Calculated properties

Q: What does r²SCAN give for C15 ScAl₂?
A: The ΔEf is -0.55 eV/atom.
Experimentally, it has a formation enthalpy of -141.6 kJ/mol, or -0.4892 eV/atom (reaction calorimetry).

Q: What does vdW-DF-cx give for trigonal Ge₂SbGaTe₅ (P3m1, trigonal) (remark: doubtful: it includes the strain energy of another functional's geometry)?
A: The ΔEf is -0.14 eV/atom.